Calculated properties

We ran r²SCAN on Zr2TiN2 (C2/m) and found that its density is 6.36 g/cm³, its energy above competing phases is 9 meV/atom, its cohesive energy is 6.77 eV/atom and its states at Fermi level is 0.35 per eV per atom.